First-principles data

Formula, Symmetry, System, Functional, Remark, Result
Bi3Ga5O12 (bismuth gallium oxide), "Ia-3d, #230", vacant O site, DD-RSH-CAM, further charges may be stable, (2+/0) defect level above the top of the valence band 2.98 eV; (2+/0) defect level below the bottom of the conduction band 2.18 eV
TiSn3O8, Immm, "(010) surface, ending in 2 O over TiSn3O4, from the bulk band edges", r²SCAN, -, electron affinity 5.69 eV
SbO(AsO4), "P212121, #19", -, r2SCAN with HSE06 band edges, only lower bounds, Fermi-level limit for hole doping measured upward from the top of the valence band 1.38 eV; EC − EF at the n-type dopability limit -1.19 eV
C15 YFe2, "Fd-3m, #227", "(110) face, YFe termination above Fe", r²SCAN, -, work function Φ 3.12 eV
Sr2Ru7O18, P-1, -, r²SCAN, -, computed smallest valence-to-conduction band separation at the same k-point 0.15 eV
Ni3Bi2S2 (nickel bismuth sulfide), "C2/m, #12", "(001) face, NiS2 termination above Bi", r²SCAN, -, work function Φ 4.46 eV
1T-TiSeS, -, -, r2SCAN+rVV10, -, mean atomic volume 20.7 Å3/atom
C12H10Cl2CsN2O4, "P-1, #2", "vacant H site, 2i Wyckoff site with reduced coordinates (0.12, 0.62, 0.37)", r2SCAN+rVV10 with HSE06 band edges, -, (+/0) defect level above the top of the valence band 0.41 eV; (+/0) defect level below the bottom of the conduction band 0.36 eV
weberite-type Ag2NiGaF7, -, -, r2SCAN+U, -, computed smallest valence-to-conduction band separation at the same k-point 2.11 eV
Eu2PI, "R-3m, #166", -, r2SCAN+rVV10, -, minimum europium–phosphorus bond distance d_min 2.93 Å; minimum europium–iodine bond distance d_min 3.38 Å
(Fe0.125Ga0.875)2O3, "R-3c, #167", random solid solution, r2SCAN+U, -, E_f -2.09 eV/atom
4H-carborundum, -, "interstitial Mo diffusion, singly positive, unpaired electrons: 1", RPA+ on r2SCAN's orbitals, this method missed its lab check, ΔEm for migration in the (0 0 1) plane 3.81 eV
PrNiGe2 (praseodymium nickel germanide), "Cmcm, #63", "(010) face, Ge termination above Pr", r²SCAN, -, out-of-plane displacement of outer germanium atoms (positive away from the slab centre) -0.15 Å
Sr3WN4 (strontium tungsten nitride), "Pmn21, #31", Nb replacing W, HSE06, -, (2+/0) defect level above the top of the valence band 0.40 eV; (2+/0) defect level below the bottom of the conduction band 2.73 eV; (0/-) defect level above the top of the valence band 0.68 eV; (0/-) defect level below the bottom of the conduction band 2.45 eV
TlEuMo2O8 (thallium europium molybdenum oxide), "P4/nnc, #126", "(101) face, a half layer of Tl termination above O, from the bulk band edges", r²SCAN, -, electron affinity 7.17 eV
intermetallic YScAl2, "P4/mmm, #123", "(102) face, Al termination above YSc", r²SCAN, -, azimuthally averaged tensile surface stress 1.5 N/m
Sr3WO6 (tristrontium tungstate), "P21/c, #14", "Ho replacing Sr, 2a site (0, 0, 0), most favorable growth conditions for the defect", r2SCAN with HSE06 band edges, further charges may be stable, defect formation energy at the valence band maximum (q = +1) -3.38 eV; defect formation energy at the valence band maximum (q = 0) 0.45 eV
Tl2SiS3, "P-1, #2", P replacing Si, DD-RSH-CAM, -, (+/-) defect level above the top of the valence band 1.75 eV; (+/-) defect level below the bottom of the conduction band 1.17 eV
LaInGeS4, "P21, #4", "N replacing S, 2a site (0.01, 0.26, 0.78), most favorable growth conditions for the defect", r2SCAN+rVV10 with HSE06 band edges, -, defect formation enthalpy with the Fermi energy at midgap 1.85 eV
Bi3B5O12, "Pnma, #62", -, r2SCAN+rVV10, -, computed monolayer energy gap 4.15 eV; computed minimum vertical band gap of the free-standing layer 4.23 eV; computed single-layer band gap including spin-orbit interaction 3.74 eV
BeP2 (beryllium diphosphide), "C2/c, #15", "(001) face, BeP termination above 2 P", r²SCAN, -, surface energy σ 1.53 J m⁻²
Ca5Te3O14, Cmce, "(110) surface, ending in O over Ca and, on the other side, ending in O over O and 2 O", r²SCAN, -, average surface energy 1.34 J m⁻²; energy of occupied surface states above the valence band maximum 0.89 eV; mean direction-averaged surface stress (tensile positive) -0.3 N/m
Ag2BeGeSe4, I-4, "Be vacancy, in the growth that favours it most", r2SCAN with HSE06 band edges, further charges may be stable, defect formation enthalpy with the Fermi energy at midgap 0.43 eV
Ta2Pt3Se8 (tantalum platinum selenide), "Pbam, #55", Pt self-interstitial, r2SCAN with HSE06 band edges, -, no-phonon line energy for electron trapping by the defect in charge state +1 0.66 eV; lattice relaxation energy for electron capture by the +1 charge state 0.10 eV; emission maximum assuming radiative electron capture by a center of charge +1 0.57 eV; PL band width W(300 K) for electron capture by the +1 state 0.17 eV
DyMoO4Cl, "C2/m, #12", "(001) face, O termination above Mo", r²SCAN, -, surface energy σ 0.35 J m⁻²
Ba3Hf2O7 (barium hafnium oxide), "I4/mmm, #139", "Cl replacing O, Wyckoff position 4e at (0, 0, 0.31)", HSE06, -, (+/0) defect level above the top of the valence band 5.19 eV; (+/0) defect level below the bottom of the conduction band 0.00 eV
Ba4Zr3TiO12 (barium zirconium titanium oxide), "I4mm, #107", -, r²SCAN, -, energy above the ground-state hull 10 meV/atom; cohesive energy per atom 6.74 eV/atom; density 6.15 g/cm³
NbO2 (niobium(IV) oxide), "P21/c, #14", "(001) face, O termination above O and Nb", r²SCAN, -, azimuthally averaged tensile surface stress 1.5 N/m
Ruddlesden-Popper dibarium stannate, -, Gd replacing Ba, r2SCAN with HSE06 band edges, -, 300 K emission peak width (FWHM) for capture of a VBM hole by the -1 charge state 0.58 eV
BiGa2S4 (bismuth gallium sulfide), "P4/nnc, #126", "(101) face, a half layer of S termination above a half layer of Ga, a half layer of S, S, Ga, S and Bi, from the bulk band edges", r²SCAN, -, electron affinity 3.69 eV
IrSbP, "P21/c, #14", "(100) face, Sb termination above Ir", r²SCAN, -, azimuthally averaged tensile surface stress 1.6 N/m
Mo2Ga2C, P63/mmc, "(10-12) surface, ending in Mo over Ga", r²SCAN, -, work function Φ 3.94 eV